DFT results

According to r2SCAN meta-GGA, N at the O position adjacent to In at the Hf position in monoclinic HfO$_2$ (charge +1, at a 3-fold site of O, C1 symmetry, atom: the defect's N, with 1 O and 2 Hf as neighbours) has a single-atom spring constant k$_{max}$ along the stiffest direction with all other atoms clamped of 29.8 eV/Å², an intermediate principal value of the onsite force-constant tensor Φ$_{ii}$ (all other atoms clamped) of 17.6 eV/Å² and an on-site force constant along the softest direction (all other atoms fixed) of 6.24 eV/Å².

According to r2SCAN meta-GGA, F at an interstitial site adjacent to F at the O position in α-quartz SiO$_2$ (charge 0, C1 symmetry, atom: the defect's F with the longer distance to its nearest Si, with 1 Si as neighbours) has a single-atom spring constant k$_{max}$ along the stiffest direction with all other atoms clamped of 33.5 eV/Å², an intermediate principal value of the onsite force-constant tensor Φ$_{ii}$ (all other atoms clamped) of 4.65 eV/Å² and an on-site force constant along the softest direction (all other atoms fixed) of 3.85 eV/Å².

At the r2SCAN meta-GGA level, substitutional Be in c-Si (charge -1, C3v but nearly Td symmetry, atom: the defect's Be, with 4 Si as neighbours) (remark: a nearby empty level may soften the modes too much) shows a single-atom spring constant k$_{max}$ along the stiffest direction with all other atoms clamped of 9.57 eV/Å², an intermediate principal value of the onsite force-constant tensor Φ$_{ii}$ (all other atoms clamped) of 7.00 eV/Å² and an on-site force constant along the softest direction (all other atoms fixed) of 6.10 eV/Å².

At the r2SCAN meta-GGA level, interstitial O next to interstitial O in β-Si3N4 [P63/m] (charge -1, C1 symmetry, atom: the defect's N, with 1 N and 2 Si as neighbours) shows a single-atom spring constant k$_{max}$ along the stiffest direction with all other atoms clamped of 53.4 eV/Å², an intermediate principal value of the onsite force-constant tensor Φ$_{ii}$ (all other atoms clamped) of 21.0 eV/Å² and an on-site force constant along the softest direction (all other atoms fixed) of 10.0 eV/Å².